## PdCr(NH3)4O4 in No. 141
r2SCAN+rVV10 results
EFG Vzz (Cr): 0.38 ×10²¹ V/m²
η of the EFG at Cr: 0.00
Cr NQCC (absolute value): 1.37 MHz
highest pure quadrupole resonance frequency of chromium: 0.685 MHz
EFG Vzz (O): 3.12 ×10²¹ V/m²
η of the EFG at O: 0.08

## Li2S·5H2O in No. 63
r2SCAN+rVV10 results
EFG Vzz (S): -1.14 ×10²¹ V/m²
η of the EFG at S: 0.26
S NQCC (absolute value): 1.91 MHz
highest pure quadrupole resonance frequency of sulfur: 0.965 MHz

## Y2Ni4ZnSn3 in No. 115
DFT-r2SCAN results
EFG Vzz (Y): 1.70 ×10²¹ V/m²
η of the EFG at Y: 0.44
EFG Vzz (Zn): -0.20 ×10²¹ V/m²
η of the EFG at Zn: 0.00
Zn NQCC (absolute value): 0.594 MHz
highest pure quadrupole resonance frequency of zinc: 0.178 MHz

## ZrCrP in No. 129
DFT-r2SCAN results
EFG Vzz (Zr): -3.55 ×10²¹ V/m²
η of the EFG at Zr: 0.00
Zr NQCC (absolute value): 15.1 MHz
highest pure quadrupole resonance frequency of zirconium: 4.54 MHz
EFG Vzz (Cr): 1.61 ×10²¹ V/m²
η of the EFG at Cr: 0.00

## C12H8CdI2N2 in No. 15
r2SCAN+rVV10 results
EFG Vzz (N): -7.26 ×10²¹ V/m²
η of the EFG at N: 0.12
N NQCC (absolute value): 3.59 MHz
highest pure quadrupole resonance frequency of nitrogen: 2.80 MHz
EFG Vzz (Cd): 7.75 ×10²¹ V/m²
η of the EFG at Cd: 0.53

## CeHSe in P63/mmc
DFT-r2SCAN results
EFG Vzz (H): -0.38 ×10²¹ V/m²
η of the EFG at H: 0.00
H NQCC (absolute value): 0.027 MHz
highest pure quadrupole resonance frequency of hydrogen: 0.020 MHz
EFG Vzz (Se): 3.00 ×10²¹ V/m²
η of the EFG at Se: 0.12

## NiPtIn4 in No. 123
DFT-r2SCAN results
EFG Vzz (In): 0.84 ×10²¹ V/m²
η of the EFG at In: 0.62
In NQCC (absolute value): 15.6 MHz
highest pure quadrupole resonance frequency of indium: 2.52 MHz

## La3AuGeS7 in No. 173
DFT-r2SCAN results
EFG Vzz (La): -7.49 ×10²¹ V/m²
η of the EFG at La: 0.96
La NQCC (absolute value): 37.3 MHz
highest pure quadrupole resonance frequency of lanthanum: 7.21 MHz
EFG Vzz (Ge): -2.32 ×10²¹ V/m²
η of the EFG at Ge: 0.00

## AcTiAsO2 in No. 63
DFT-r2SCAN results
EFG Vzz (As): -17.9 ×10²¹ V/m²
η of the EFG at As: 0.17
As NQCC (absolute value): 135 MHz
highest pure quadrupole resonance frequency of arsenic: 67.8 MHz
EFG Vzz (O): -1.01 ×10²¹ V/m²
η of the EFG at O: 0.45

## ZrNiGa5 in No. 123
DFT-r2SCAN results
EFG Vzz (Zr): -2.81 ×10²¹ V/m²
η of the EFG at Zr: 0.00
Zr NQCC (absolute value): 12.0 MHz
highest pure quadrupole resonance frequency of zirconium: 3.59 MHz
EFG Vzz (Ni): 0.14 ×10²¹ V/m²
η of the EFG at Ni: 0.00

## KCo(HCO2)3 in P6322
r2SCAN+U results
EFG Vzz (C): 4.30 ×10²¹ V/m²
η of the EFG at C: 0.50
EFG Vzz (O): -11.5 ×10²¹ V/m²
η of the EFG at O: 0.59
O NQCC (absolute value): 7.11 MHz
highest pure quadrupole resonance frequency of oxygen: 2.01 MHz

## MAX-phase Mo2GaC
DFT-r2SCAN results
EFG Vzz (Mo): 1.48 ×10²¹ V/m²
η of the EFG at Mo: 0.00
Mo NQCC (absolute value): 0.785 MHz
highest pure quadrupole resonance frequency of molybdenum: 0.236 MHz
EFG Vzz (Ga): -12.3 ×10²¹ V/m²
η of the EFG at Ga: 0.00

## Sr3Ca3SnS8 in No. 166
r2SCAN+rVV10 results
EFG Vzz (Sr): -3.04 ×10²¹ V/m²
η of the EFG at Sr: 0.98
Sr NQCC (absolute value): 22.5 MHz
highest pure quadrupole resonance frequency of strontium: 3.43 MHz
EFG Vzz (Ca): 1.15 ×10²¹ V/m²
η of the EFG at Ca: 0.62

## Ba2LaZrO6 in C2/m
DFT-r2SCAN results
EFG Vzz (Ba): -6.31 ×10²¹ V/m²
η of the EFG at Ba: 0.76
Ba NQCC (absolute value): 36.0 MHz
highest pure quadrupole resonance frequency of barium: 19.7 MHz
EFG Vzz (La): -3.31 ×10²¹ V/m²
η of the EFG at La: 0.42

## Rb2SiSe2S in No. 12
r2SCAN+rVV10 results
EFG Vzz (Si): -2.86 ×10²¹ V/m²
η of the EFG at Si: 0.79
EFG Vzz (S): -12.4 ×10²¹ V/m²
η of the EFG at S: 0.53
S NQCC (absolute value): 20.8 MHz
highest pure quadrupole resonance frequency of sulfur: 10.9 MHz

## RhF4 in No. 43
DFT-r2SCAN results
EFG Vzz (Rh): -17.6 ×10²¹ V/m²
η of the EFG at Rh: 0.28